DFT results

NiPdPtSi2 [Pmc21, no. 26] by DFT (LDA) => density of states within about 0.4 eV of the Fermi energy 0.198 states/eV per atom
NbTa5W6 [Immm, no. 71] by DFT (LDA) => calculated bandgap 0.00 eV
As2SiSr, (110)-oriented slab, ~10 Å thick, indexed on the ordered crystal's axes by WC => E_vac − E_CBM 2.94 eV
CoPd2Ni5 [Immm] by PET-OMat-S (machine-learned potential) => formation enthalpy 0.06 eV per atom